## rhombohedral Ir2RhSc4(0001) surface (R-3m), thickness t = 7.3 Å
r²SCAN results
average DOS within approximately ±0.2 eV of the Fermi level: 0.593 states/eV per atom

## Ti3CoS6 (R-3)
GGA-PBEsol results
average DOS within approximately ±0.2 eV of the Fermi level: 0.486 states/eV per atom

## tetragonal Al2Au7Mg(110) surface (I4/mmm), thickness t = 8.5 Å
r²SCAN results
average DOS within approximately ±0.2 eV of the Fermi level: 0.269 states/eV per atom

## orthorhombic Ag3Pd (Pmmn)
GGA-PBEsol results
average DOS within approximately ±0.2 eV of the Fermi level: 0.259 states/eV per atom

## orthorhombic SV(010) surface (Pnma), thickness t = 9.5 Å
HSE results
average DOS within approximately ±0.2 eV of the Fermi level: 0.350 states/eV per atom

## Co4CuAl5 (P4/mmm), (101) surface, 11.1 Å film
HSE results
average DOS within approximately ±0.2 eV of the Fermi level: 0.207 states/eV per atom
spin polarization near the Fermi level: 0.43 %
largest local spin magnetic moment μ_spin: 1.841 μB

## VMo2, (010) film, about 11 Å thick ({110} on the underlying cubic axes)
HSE results
average DOS within approximately ±0.2 eV of the Fermi level: 0.611 states/eV per atom

## hexagonal Au2GaSr (P63/mmc)
MS-PBEl results
average DOS within approximately ±0.2 eV of the Fermi level: 0.447 states/eV per atom

## hexagonal BaGa(11-20) surface (P63/mmc), thickness t = 14.0 Å
r²SCAN results
remark: doubtful
average DOS within approximately ±0.2 eV of the Fermi level: 1.074 states/eV per atom

## tetragonal Co2SnZr2 (P4/mbm)
DFT-LDA results
average DOS within approximately ±0.2 eV of the Fermi level: 0.796 states/eV per atom

## NbW2S3Te3 (Cm), sheet, 1 layer
rVV10 results
average DOS within approximately ±0.2 eV of the Fermi level: 0.469 states/eV per atom

## rhombohedral Ba2PtSi (R3m)
r²SCAN results
average DOS within approximately ±0.2 eV of the Fermi level: 0.706 states/eV per atom
avg. Fermi velocity vF: 2.903 10⁵ m/s

## monoclinic PtSe8SnTi2 (C2/m), 2D sheet, layer number N = 1
rev-vdW-DF2 results
average DOS within approximately ±0.2 eV of the Fermi level: 0.223 states/eV per atom

## trigonal AlMoN2(11-20) surface (P3m1), thickness t = 9.0 Å
GGA-PBEsol results
average DOS within approximately ±0.2 eV of the Fermi level: 0.296 states/eV per atom

## rhombohedral KS2Sm (R-3m)
r²SCAN results
average DOS within approximately ±0.2 eV of the Fermi level: 1.291 states/eV per atom
avg. Fermi velocity vF: 0.385 10⁵ m/s
spin polarization near the Fermi level: 100 %
largest local spin magnetic moment μ_spin: 5.003 μB

## monoclinic Ag3Ga2Zn3(010) surface (C2/m), thickness t = 6.8 Å
GGA-PBEsol results
average DOS within approximately ±0.2 eV of the Fermi level: 0.274 states/eV per atom

## FePd5, (010)-oriented slab, approximately 11 Å thick, with Cu on the outermost Pd sites
GGA-PBEsol results
average DOS within approximately ±0.2 eV of the Fermi level: 0.846 states/eV per atom
spin polarization near the Fermi level: -58.99 %
largest local spin magnetic moment μ_spin: 3.179 μB

## monoclinic FeSi2Ti2(010) surface (C2/m), thickness t = 7.5 Å
GGA-PBEsol results
average DOS within approximately ±0.2 eV of the Fermi level: 0.878 states/eV per atom
spin polarization near the Fermi level: 2.80 %
largest local spin magnetic moment μ_spin: 1.128 μB

## tetragonal In4Sc5Zr(110) surface (P4/mmm), thickness t = 9.3 Å
HSE12s results
remark: doubtful: the cells may differ in a second way, such as a distortion that only some of them made, so their differences needn't come from the stated change
average DOS within approximately ±0.2 eV of the Fermi level: 0.579 states/eV per atom

## hexagonal EuHg3 (P63/mmc)
HSE results
remark: not the ground state
average DOS within approximately ±0.2 eV of the Fermi level: 0.432 states/eV per atom
spin polarization near the Fermi level: 3.84 %
largest local spin magnetic moment μ_spin: 7.005 μB

## orthorhombic Ag2GeTe3 (Imm2)
r²SCAN+SOC results
average DOS within approximately ±0.2 eV of the Fermi level: 0.163 states/eV per atom

## monoclinic Mo4TaTi2W2(001) surface (C2/m), thickness t = 20.1 Å
WC results
average DOS within approximately ±0.2 eV of the Fermi level: 0.828 states/eV per atom

## Sc2Pd2Ge (C2/c), (100) surface, 8.5 Å film
HSE results
average DOS within approximately ±0.2 eV of the Fermi level: 0.454 states/eV per atom

## tetragonal BiCu2Sc2(101) surface (P4/mbm), thickness t = 6.7 Å
r²SCAN results
average DOS within approximately ±0.2 eV of the Fermi level: 0.591 states/eV per atom